Task: estimate the r2SCAN+SOC result for hexagonal Au$_2$SnBi in P$\bar{6}$m2, No. 187.
Answer: density of states within about 0.4 eV of the Fermi level 0.399 states/eV per atom

Q: What does PBEsol give for BaYCu2Ge2 in P-3m1?
A: The density of states within about 0.4 eV of the Fermi level is 0.415 states/eV per atom.

Task: estimate the HSE06 result for a neutral Ti-site vacancy in cubic Sr$_4$TaTi$_3$O$_{12}$ in Im$\bar{3}$m, No. 229 (40-site supercell).
Answer: density of states within about 0.4 eV of the Fermi level 0.301 states/eV per atom

Q: What does HSE06 give for Cd incorporated on the Au sublattice (6-fold site) in trigonal Ni$_2$AuIn$_2$ in P3m1, No. 156 (site fraction 1/6)?
A: The density of states within about 0.4 eV of the Fermi level is 0.386 states/eV per atom.

Task: estimate the AM05 result for orthorhombic Ca$_2$Zn$_3$Ga$_4$Sn in C222, No. 21.
Answer: density of states within about 0.4 eV of the Fermi level 0.249 states/eV per atom

Task: estimate the HSE06 result for a neutral Ga-site vacancy in tetragonal Sc$_6$InGa in P4/mmm, No. 123 (32-site supercell).
Answer: density of states within about 0.4 eV of the Fermi level 1.098 states/eV per atom

Task: estimate the r²SCAN result for Nb substituting for W in WMo5Co7 in R3m (1 in 4).
Answer: density of states within about 0.4 eV of the Fermi level 1.061 states/eV per atom, spin polarisation near the Fermi level -21.41 % and largest spin moment on one atom 1.871 μB

Q: What does MS-B86bl give for Li incorporated on the Au sublattice in rhombohedral Y$_3$Au$_2$Al$_7$ in R$\bar{3}$m, No. 166 (x_Li = 25%) (remark: doubtful: the cell isn't fully relaxed)?
A: The density of states within about 0.4 eV of the Fermi level is 0.366 states/eV per atom.

Q: What does LDA give for Cd substituting for Au (next to 7 Ag, 3 Au and 2 Sn) in Au5Ag5Sn2 in C2/m (1 in 15)?
A: The density of states within about 0.4 eV of the Fermi level is 0.287 states/eV per atom.

Task: estimate the SOGGA result for Cu incorporated on the Fe sublattice in hexagonal Na$_6$FeS$_4$ in P6$_3$mc, No. 186 (site fraction 1/4).
Answer: density of states within about 0.4 eV of the Fermi level 0.260 states/eV per atom, spin polarisation near the Fermi level -87.86 %, net spin moment of the cell 13 μB and largest spin moment on one atom 3.299 μB

Q: What does r²SCAN give for Y incorporated on the Pt sublattice in hexagonal Pt$_3$In$_2$ in P6$_3$/mmc, No. 194 (site fraction 1/24)?
A: The density of states within about 0.4 eV of the Fermi level is 0.265 states/eV per atom.

Task: estimate the MVS result for rhombohedral CuPtF$_6$ in R$\bar{3}$, No. 148.
Answer: density of states within about 0.4 eV of the Fermi level 0.349 states/eV per atom, spin polarisation near the Fermi level -99.84 % and largest spin moment on one atom 0.814 μB

Task: estimate the SCAN result for G-phase MnAl$_{12}$.
Answer: density of states within about 0.4 eV of the Fermi level 0.285 states/eV per atom

Q: What does r2SCAN+rVV10 give for Pd substituting for Ru in RuIr3 in I4/mmm (1 in 8)?
A: The density of states within about 0.4 eV of the Fermi level is 0.845 states/eV per atom.

Q: What does vdW-DF give for As incorporated on the Co sublattice in cubic MnCo$_2$Ge in Fm$\bar{3}$m, No. 225 (x_As = 25%)?
A: The density of states within about 0.4 eV of the Fermi level is 0.888 states/eV per atom, the spin polarisation near the Fermi level is -38.85 %, the net spin moment of the cell is 8.72 μB and the largest spin moment on one atom is 3.251 μB.

Task: estimate the MS1 result for triclinic Ag$_3$PtAu$_4$Al$_8$ in P1, No. 1 (remark: doubtful).
Answer: density of states within about 0.4 eV of the Fermi level 0.218 states/eV per atom

Q: What does HSE03 give for Sb substituting for Ta in rock-salt TaC in Fm-3m (1 in 27)?
A: The density of states within about 0.4 eV of the Fermi level is 0.232 states/eV per atom.

Q: What does HSE06 give for a neutral Si-site vacancy (next to 1 Nb, 5 Si and 4 Ti) in monoclinic HfTiNbSi$_6$ in Cm, No. 8 (36-site supercell)?
A: The density of states within about 0.4 eV of the Fermi level is 0.415 states/eV per atom.

Q: What does r²SCAN give for Pt incorporated on the Ni sublattice (site 3 of 5) in orthorhombic Mn$_2$Fe$_3$Ni$_7$ in F222, No. 22 (x_Pt = 4.76%)?
A: The density of states within about 0.4 eV of the Fermi level is 0.620 states/eV per atom, the spin polarisation near the Fermi level is -51.03 %, the net spin moment of the cell is 62.8 μB and the largest spin moment on one atom is 3.623 μB.

Q: What does BEEF-vdW give for tetragonal HfTiAl$_2$ in P4/mmm, No. 123?
A: The density of states within about 0.4 eV of the Fermi level is 0.815 states/eV per atom.

Q: What does MS-B86bl give for orthorhombic Au$_{14}$CuGe in Amm2, No. 38?
A: The density of states within about 0.4 eV of the Fermi level is 0.322 states/eV per atom.

Q: What does PBEsol give for P incorporated on the O sublattice (next to 2 Ta) in tetragonal Ba$_2$TaRuO$_6$ in P4/mmm, No. 123 (site fraction 1/24)?
A: The density of states within about 0.4 eV of the Fermi level is 0.335 states/eV per atom, the spin polarisation near the Fermi level is -20.34 %, the net spin moment of the cell is 3.826 μB and the largest spin moment on one atom is 0.597 μB.

Q: What does optB88-vdW give for triclinic ZrReSe$_4$ in P$\bar{1}$, No. 2?
A: The density of states within about 0.4 eV of the Fermi level is 0.485 states/eV per atom.

Task: estimate the TM result for monoclinic BaAu$_3$TlIn$_2$ in Pm, No. 6.
Answer: density of states within about 0.4 eV of the Fermi level 0.398 states/eV per atom